Within OFR2, Zr2AuZn (Pmmm) is found to have a formation energy of -0.4 eV/atom.

tetragonal V₂Ir₃Ga (P4/mmm) was studied in r²SCAN, where its formation energy equals -0.5 eV/atom.